Computed values

1. InVCSn in P3m1, under 1 GPa pressure: DFT-PBEsol magnetic moment 0.1 Bohr magnetons per atom
2. InGaAl4N6 in Cm: rSCAN (remark: doubtful) hole effective mass (harmonic mean over directions) 0.961 m0
3. CdBaAsF in P4/nmm, lattice fixed to that of BaCdPF: DFT-PBEsol computed band gap 1.0 eV
4. Pb5C4Ge in P3m1: DFT-PBEsol average DOS within approximately ±0.2 eV of the Fermi level 0.228 states/eV per atom
5. Sc3In2N5 in Immm: DFT-PBEsol hole effective mass (harmonic mean over directions) 0.444 m0
6. RuTiO3 in R-3: DFT-r2SCAN ρ 6.263 g/cm^3, mean distance to the closest neighbouring atom 1.992 Å, unit cell dimension a 5.272 Å, unit-cell parameter c 13.02 Å, min. NN distance for Ru 2.086 Å
7. rock-salt SrSe in Fm-3m: GW (G₀W₀@PBE) computed min. direct gap 4.140 eV; vs experimental value: smallest direct gap 4.47 eV (NaCl structure, 2 K, at X)
8. MoO3, ultrathin sheet, -1% in-plane biaxial strain: DFT-PBEsol E(ε) − E(0) 2.257 meV atom⁻¹, avg. in-plane σ_2D (tension > 0) -1.835 N/m
9. Cu4Ni4Nb5 in I4/m: DFT-PBE highest spin magnetic moment among all atomic sites 0.000 Bohr magnetons
10. Pd3PtTi4Si8 in Pm, +2.4% [010]/[001] shear strain: DFT (LDA) average DOS within approximately ±0.4 eV of the Fermi level 0.489 states/eV per atom
11. Pt2GeSi in P4/mmm, lattice fixed to that of Ru2GeSi: DFT (LDA) average DOS within approximately ±0.2 eV of the Fermi level 0.341 states/eV per atom
12. AlGaSb2 in P-4m2: DFT-PBE c33 75.42 GPa, c44 36.31 GPa, VRH Poisson's ratio 0.245, H_V (empirical estimate) 4.396 GPa, speed of sound (longitudinal, polycrystalline) 4.291 km s⁻¹, v_t (polycrystal) 2.492 km s⁻¹; vs experimental value: Al0.5Ga0.5Sb (alloy, F-43m): Knoop hardness 335 kgf/mm² (polycrystal)
13. HfCr2 in P63/mmc: DFT-PBEsol average DOS within approximately ±0.4 eV of the Fermi level 0.833 states/eV per atom
14. Ru2Y2GeSi in Pmn2_1, under uniaxial strain of +0.5% in the [100] direction: PET-OMat-S (machine-learned potential) E(ε) − E(0) 0.161 meV atom⁻¹, stress along the uniaxial loading direction (positive for tension) 0.557 GPa
15. CoAgCu2 in R-3m: DFT-PBE average DOS within approximately ±0.2 eV of the Fermi level 0.668 states/eV per atom, avg. Fermi velocity v_F 4.300 10⁵ m/s, spin polarisation in the vicinity of the Fermi level -53.14 %, highest spin magnetic moment among all atomic sites 1.661 Bohr magnetons
16. Re7W in Pmmm: DFT (LDA) average DOS within approximately ±0.2 eV of the Fermi level 0.824 states/eV per atom